Calculated properties

| Compound | Symmetry | System | Theory | Remark | Result |
|---|---|---|---|---|---|
| VMnN | I41md, no. 109 | - | PBE | doubtful | volume 10.2 Å³/atom |
| gupeiite (triiron silicide) | - | (1 1 0) surface plane, 4.0 Å film | r2SCAN | - | density of states within about 0.2 eV of the Fermi level 1.003 states/eV per atom; spin polarisation near the Fermi level -48.91 %; largest spin moment on one atom 2.889 μB |
| In2GaSbAs2 | P3m1, no. 156 | neutral Ga vacancy (V_Ga) (next to 1 As and 3 Sb), 48-atom cell, from the pure elements | PET-OMat-S (machine-learned potential) | - | formation energy 2.10 eV |
| NiCuAl | P3m1, no. 156 | (11-20) surface plane, 5.4 Å film | PBE | - | work function 4.24 eV |